Computed values

## monoclinic zirconia, selenium atom occupying an oxygen lattice site, charge +1, spin 1/2, on the O site with 3 Zr at a mean 2.09 Å, about C1 symmetry
PBEsol on HSE06 geometries results
remark: this charge is never the stable one
total oxygen spin population: 0.46 electrons
total selenium spin population: 0.47 electrons
total zirconium spin population: 0.07 electrons

## α-quartz silica in P3₂21, native oxygen interstitial next to a zirconium atom occupying a silicon lattice site, charge -1, spin 1/2, about C1 symmetry
DD-PBE0 on HSE06 geometries results
total oxygen spin population: 1.04 electrons
total silicon spin population: -0.02 electrons
total zirconium spin population: -0.03 electrons

## anatase (titanium dioxide), vanadium atom occupying a titanium lattice site, charge 0, spin 1/2, about Cs symmetry
DD-PBE0 on HSE06 geometries results
total oxygen spin population: 0.00 electrons
total titanium spin population: 0.04 electrons
total vanadium spin population: 0.96 electrons

## tetragonal SrTiO3 in I4/mcm, Re on Ti's site, charge +2, spin 1/2, about C1 symmetry
hybrid DFT (HSE06) results
remark: some of the distortion may be the host's own
total oxygen spin population: 0.29 electrons
total rhenium spin population: 0.66 electrons
total strontium spin population: 0.01 electrons
total titanium spin population: 0.05 electrons